compound  symmetry  system  theory  remark  result  expt.
ordered Rb₂S₀.₅Se₀.₅  R3̄m, #166  using the K₄SSe cell parameters  EV93  -  calculated electronic band gap 2.90 eV  -
Mo₃As  Pm3̄n, #223  -  LDA  doubtful  density of states within about 0.2 eV of the Fermi energy 0.640 states/eV per atom  -
Ge₃C  P3̄m1, #164  -  HSE12s  -  calculated electronic band gap 0.00 eV  -
GaAl₃As₂Sb₂  P3m1, #156  under +1.12% shear between [0001] and [112̄0]  HISS+SOC  -  calculated electronic band gap 0.52 eV  -
In3GaAsP3  Pm  -  HSE06  -  crystal density 4.846 g/cm3; mean nearest-neighbour (NN) spacing 2.478 Å; lattice constant a 5.849 Å; lattice constant b 4.121 Å; cell parameter along the c axis 8.273 Å; interaxial angle β in the conventional cell 90.07 °  -
SrAgSi3  I4mm  on the lattice of SrAgGe3  PBEsol  -  basal-plane ρ_e-ph at room temperature 22.08 μΩ-cm; ρ_c (phonon-limited, 300 K) 110.4 μΩ-cm; electron-phonon coupling constant λ 0.644; electronic mean free path at room temperature 6.419 nm  -
RbHS  P21/m  +1.5% biaxial strain in the (010) plane  r²SCAN  -  calculated E_g (direct) 3.622 eV  -
LaCaCu₂Ga₂  P3̄m1, #164  -  vdW-DF3-opt1  -  density of states within about 0.2 eV of the Fermi energy 0.871 states/eV per atom  -
Rb₃Br₂Cl  Cmcm, #63  using the Cs₃Br₂Cl cell parameters  DD-r²SCANH  -  calculated electronic band gap 7.48 eV  -
Y₄GePTe₂  P2/m, #10  -  AM05  -  density of states within about 0.4 eV of the Fermi energy 0.287 states/eV per atom  -
Rb₂InBiBrCl₅  P1, #1  -  PBEsol  -  directional harmonic mean hole mass ⟨1/m_h*⟩⁻¹ 0.282 m₀; G_Hill 4.88 GPa; VRH Young's modulus 13.29 GPa; largest normal-mode wavenumber at the simulation cell's Brillouin-zone center 230.0 1/cm; alloy formation enthalpy from the R3 parent compounds Rb₂InBiCl₆ and Rb₂InBiBr₆ -0.281 meV atom⁻¹; ν_H 0.361  -
RbTaO3  Pm-3m  -  SOGGA  without LO-TO splitting  highest-frequency Γ mode without LO–TO splitting 490 1/cm  -
RbBa₂TaO₅  Immm, #71  using the RbSr₂TaO₅ cell parameters  DSH  -  calculated electronic band gap 6.34 eV  -
CuAl₂AsS₂  I4̄m2, #119  -  PET-OMAD-S (machine-learned potential)  -  bulk elastic modulus 81 GPa  -
Ga4AlP5  I-4  -  PET-OMAD-S (machine-learned potential)  -  G_Hill 44.38 GPa; VRH Young's modulus 112.2 GPa; C11 129.3 GPa; C12 49.17 GPa; C13 59.45 GPa; C33 119.3 GPa  -
InGaAl3Sb5  Imm2  -  r²SCAN  -  effective mass of electrons 0.10 m₀  -
chalcopyrite CuGaTe2  I-42d  -0.75% uniaxial strain along [001]  r²SCAN  -  calculated E_g (direct) 0.725 eV  unstrained CuGaTe2 (chalcopyrite, I-42d): band gap 1.23 eV
LaPdSb  F4̄3m, #216  -  PET-OMat-S (machine-learned potential)  -  E_f -1.12 eV/atom  -
NiO2F2  P-1  on the lattice of PdO2F2  rVV10  -  lowest ω_opt(Γ) (< 0 if imaginary) 125.4 1/cm  -
Al₂TaC₃  P3̄m1, #164  (101̄0) in-plane biaxial strain of +1%  HSE06  -  density of states within about 0.2 eV of the Fermi energy 0.209 states/eV per atom; E_strained − E_unstrained 2.783 meV atom⁻¹; average in-plane stress (σ_xx + σ_yy)/2 (tensile > 0) 4.377 GPa  -
HfZrN2O  I4mm  -  BEEF-vdW  -  bulk elastic modulus 152 GPa  -
MgCdSi₂As₄  I4̄, #82  under uniaxial strain of -2.4% in the [110] direction  PBEsol  without LO-TO splitting  highest-frequency Γ mode without LO–TO splitting 389 1/cm  -
Rb₂CdThSe₄  P2/m, #10  -  PET-OMat-S (machine-learned potential)  -  G_Hill 11.81 GPa; VRH Young's modulus 31.41 GPa; ν_H 0.329; longitudinal wave velocity of the polycrystalline aggregate 2.949 km s⁻¹; v_t (polycrystal) 1.488 km s⁻¹; θ_D from elastic constants 155.9 K  -
TiNbAl  Imm2, #44  -  HSE06  -  calculated electronic band gap 0.00 eV  -